Calculated properties

crystal, system, theory, remark, result
isolated neutral Be–Cs atom pair, "lowest-energy electronic solution found, head-on encounter, energy as ECM", scalar-relativistic Hartree-Fock, not checked against measurements, classical turning point at 1000 eV 0.3851 Å; classical turning point at 3000 eV 0.2382 Å
an isolated pair of neutral Na and Br atoms, "lowest electronic state found, head-on collision, by centre-of-mass energy", scalar-relativistic Hartree-Fock, not checked against measurements, classical turning point at 1 eV 1.825 Å; classical turning point at 3 eV 1.724 Å; classical turning point at 10 eV 1.511 Å; classical turning point at 30 eV 1.219 Å; classical turning point at 100 eV 0.906 Å; classical turning point at 300 eV 0.684 Å
isolated neutral O–As atom pair, "lowest-energy electronic solution found, head-on encounter, energy as ECM", scalar-relativistic CCSD(T), not checked against measurements, classical turning point at 1000 eV 0.4039 Å; classical turning point at 3000 eV 0.2594 Å
isolated neutral Na–Cs atom pair, "lowest-energy electronic solution found, head-on encounter, energy as ECM", scalar-relativistic PBE0, not checked against measurements; the basis may hold a barely bound electron too tightly, classical turning point at 3000 eV 0.3509 Å
isolated neutral He–Ta atom pair, "lowest-energy electronic solution found, head-on encounter, energy as ECM", scalar-relativistic ωB97M-V, not checked against measurements, classical turning point at 300 eV 0.4697 Å; classical turning point at 1000 eV 0.2963 Å; classical turning point at 3000 eV 0.1823 Å
an isolated pair of neutral Ne and Os atoms, "lowest electronic state found, head-on collision, by centre-of-mass energy", scalar-relativistic ωB97M-V, not checked against measurements, classical turning point at 300 eV 0.725 Å; classical turning point at 1000 eV 0.518 Å; classical turning point at 3000 eV 0.3542 Å
isolated neutral Co–Ag atom pair, "lowest-energy electronic solution found, head-on encounter, energy as ECM", scalar-relativistic Hartree-Fock, not checked against measurements, classical turning point at 1000 eV 0.608 Å; classical turning point at 3000 eV 0.4346 Å
isolated neutral O–Au atom pair, "lowest-energy electronic solution found, head-on encounter, energy as ECM", scalar-relativistic Hartree-Fock, not checked against measurements, classical turning point at 1000 eV 0.4942 Å; classical turning point at 3000 eV 0.3338 Å
isolated neutral Y–Sb atom pair, "lowest-energy electronic solution found, head-on encounter, energy as ECM", scalar-relativistic LDA, not checked against measurements, classical turning point at 1 eV 2.031 Å; classical turning point at 3 eV 1.951 Å; classical turning point at 10 eV 1.772 Å; classical turning point at 30 eV 1.526 Å; classical turning point at 100 eV 1.220 Å; classical turning point at 300 eV 0.946 Å
isolated neutral Ba–Bi atom pair, "lowest-energy electronic solution found, head-on encounter, energy as ECM", scalar-relativistic MP2, "not checked against measurements; lacks spin-orbit coupling, which matters here", classical turning point at 1 eV 2.437 Å; classical turning point at 3 eV 2.276 Å; classical turning point at 10 eV 2.012 Å; classical turning point at 30 eV 1.710 Å; classical turning point at 100 eV 1.366 Å
isolated neutral He–Ru atom pair, "lowest-energy electronic solution found, head-on encounter, energy as ECM", scalar-relativistic PBE0, not checked against measurements, classical turning point at 1000 eV 0.2678 Å; classical turning point at 3000 eV 0.1505 Å
isolated neutral Sn–I atom pair, "lowest-energy electronic solution found, head-on encounter, energy as ECM", scalar-relativistic LDA, not checked against measurements, classical turning point at 1000 eV 0.737 Å; classical turning point at 3000 eV 0.531 Å
isolated neutral He–Mn atom pair, "lowest-energy electronic solution found, head-on encounter, energy as ECM", scalar-relativistic Hartree-Fock, not checked against measurements, classical turning point at 1 eV 1.952 Å; classical turning point at 3 eV 1.464 Å; classical turning point at 10 eV 1.107 Å; classical turning point at 30 eV 0.824 Å; classical turning point at 100 eV 0.547 Å; classical turning point at 300 eV 0.367 Å
isolated neutral He–Ni atom pair, "lowest-energy electronic solution found, head-on encounter, energy as ECM", scalar-relativistic ωB97M-V, not checked against measurements, classical turning point at 1000 eV 0.2213 Å; classical turning point at 3000 eV 0.1218 Å
isolated neutral Ge–As atom pair, "lowest-energy electronic solution found, head-on encounter, energy as ECM", scalar-relativistic MP2, not checked against measurements, classical turning point at 1 eV 1.693 Å; classical turning point at 3 eV 1.625 Å; classical turning point at 10 eV 1.476 Å; classical turning point at 30 eV 1.272 Å; classical turning point at 100 eV 1.016 Å; classical turning point at 300 eV 0.803 Å
an isolated pair of neutral V and Mn atoms, "lowest electronic state found, head-on collision, by centre-of-mass energy", scalar-relativistic PBE0, not checked against measurements, classical turning point at 1000 eV 0.507 Å; classical turning point at 3000 eV 0.3413 Å
an isolated pair of neutral F and Ir atoms, "lowest electronic state found, head-on collision, by centre-of-mass energy", scalar-relativistic ωB97M-V, "not checked against measurements; lacks spin-orbit coupling, which matters here", classical turning point at 1 eV 1.433 Å; classical turning point at 3 eV 1.385 Å; classical turning point at 10 eV 1.278 Å; classical turning point at 30 eV 1.123 Å; classical turning point at 100 eV 0.907 Å; classical turning point at 300 eV 0.703 Å
neutral As atom interacting with a second neutral As atom in vacuum, "lowest-energy electronic solution found, head-on encounter, energy as ECM", scalar-relativistic ωB97M-V, not checked against measurements, classical turning point at 1 eV 1.665 Å; classical turning point at 3 eV 1.609 Å; classical turning point at 10 eV 1.479 Å; classical turning point at 30 eV 1.290 Å; classical turning point at 100 eV 1.032 Å; classical turning point at 300 eV 0.809 Å
isolated neutral C–Co atom pair, "lowest-energy electronic solution found, head-on encounter, energy as ECM", scalar-relativistic ωB97M-V, not checked against measurements, classical turning point at 1 eV 1.195 Å; classical turning point at 3 eV 1.141 Å; classical turning point at 10 eV 1.025 Å; classical turning point at 30 eV 0.872 Å; classical turning point at 100 eV 0.687 Å; classical turning point at 300 eV 0.521 Å
isolated neutral Tc–Lu atom pair, "lowest-energy electronic solution found, head-on encounter, energy as ECM", scalar-relativistic r2SCAN, not checked against measurements, classical turning point at 300 eV 0.926 Å; classical turning point at 1000 eV 0.702 Å; classical turning point at 3000 eV 0.520 Å
an isolated pair of neutral Y and Ir atoms, "lowest electronic state found, head-on collision, by centre-of-mass energy", scalar-relativistic PBE0, not checked against measurements, classical turning point at 300 eV 0.946 Å; classical turning point at 1000 eV 0.711 Å; classical turning point at 3000 eV 0.521 Å
isolated neutral Co–Au atom pair, "lowest-energy electronic solution found, head-on encounter, energy as ECM", scalar-relativistic Hartree-Fock, not checked against measurements, classical turning point at 1000 eV 0.655 Å; classical turning point at 3000 eV 0.4785 Å
isolated neutral P–Re atom pair, "lowest-energy electronic solution found, head-on encounter, energy as ECM", scalar-relativistic r2SCAN, "not checked against measurements; lacks spin-orbit coupling, which matters here", classical turning point at 1 eV 1.659 Å; classical turning point at 3 eV 1.606 Å; classical turning point at 10 eV 1.481 Å; classical turning point at 30 eV 1.297 Å; classical turning point at 100 eV 1.039 Å; classical turning point at 300 eV 0.809 Å
isolated neutral Ge–W atom pair, "lowest-energy electronic solution found, head-on encounter, energy as ECM", scalar-relativistic Hartree-Fock, not checked against measurements, classical turning point at 300 eV 0.893 Å; classical turning point at 1000 eV 0.664 Å; classical turning point at 3000 eV 0.4898 Å
isolated neutral Rb–Ba atom pair, "lowest-energy electronic solution found, head-on encounter, energy as ECM", scalar-relativistic ωB97M-V, not checked against measurements, classical turning point at 1 eV 3.081 Å; classical turning point at 3 eV 2.494 Å; classical turning point at 10 eV 2.044 Å; classical turning point at 30 eV 1.668 Å; classical turning point at 100 eV 1.290 Å; classical turning point at 300 eV 0.973 Å
an isolated pair of neutral Sc and Sr atoms, "lowest electronic state found, head-on collision, by centre-of-mass energy", scalar-relativistic r2SCAN, not checked against measurements, classical turning point at 1000 eV 0.560 Å; classical turning point at 3000 eV 0.3856 Å
isolated neutral B–F atom pair, "lowest-energy electronic solution found, head-on encounter, energy as ECM", scalar-relativistic LDA, not checked against measurements, classical turning point at 1000 eV 0.2098 Å; classical turning point at 3000 eV 0.1129 Å
isolated neutral Cl–Xe atom pair, "lowest-energy electronic solution found, head-on encounter, energy as ECM", scalar-relativistic LDA, not checked against measurements, classical turning point at 1000 eV 0.592 Å; classical turning point at 3000 eV 0.3988 Å
an isolated pair of neutral Cl and As atoms, "lowest electronic state found, head-on collision, by centre-of-mass energy", scalar-relativistic ωB97M-V, not checked against measurements, classical turning point at 1000 eV 0.517 Å; classical turning point at 3000 eV 0.3423 Å
isolated neutral S–Cs atom pair, "lowest-energy electronic solution found, head-on encounter, energy as ECM", scalar-relativistic CCSD(T), not checked against measurements, classical turning point at 1 eV 2.065 Å; classical turning point at 3 eV 1.942 Å; classical turning point at 10 eV 1.711 Å; classical turning point at 30 eV 1.448 Å; classical turning point at 100 eV 1.145 Å; classical turning point at 300 eV 0.849 Å
isolated neutral In–Ba atom pair, "lowest-energy electronic solution found, head-on encounter, energy as ECM", scalar-relativistic MP2, not checked against measurements, classical turning point at 1 eV 2.528 Å; classical turning point at 3 eV 2.291 Å; classical turning point at 10 eV 1.946 Å; classical turning point at 30 eV 1.620 Å; classical turning point at 100 eV 1.277 Å; classical turning point at 300 eV 1.006 Å
isolated neutral Cl–Cu atom pair, "lowest-energy electronic solution found, head-on encounter, energy as ECM", scalar-relativistic CCSD(T), not checked against measurements, classical turning point at 1 eV 1.537 Å; classical turning point at 3 eV 1.475 Å; classical turning point at 10 eV 1.338 Å; classical turning point at 30 eV 1.143 Å; classical turning point at 100 eV 0.893 Å; classical turning point at 300 eV 0.691 Å